Simulation summary

Rb2LiSbI6 [Fm-3m] by r²SCAN => hole mass (harmonic mean over directions) 0.891 m_e
Hf3ZrO8 [Amm2], +1.6% uniaxial strain along [100], other dimensions held by optB88-vdW (remark: doubtful) => hole mass (harmonic mean over directions) 1.485 m_e
WMoS3Se, two-dimensional (2D) nanosheet by LDA (remark: doubtful) => hole mass (harmonic mean over directions) 3.208 m_e
BiIn3O6 [R3], +1% biaxial strain in the (0001) plane by GGA-PBEsol => hole mass (harmonic mean over directions) 2.266 m_e, energy relative to the unstrained cell 2.093 meV/atom, mean in-plane stress, positive in tension 2.625 GPa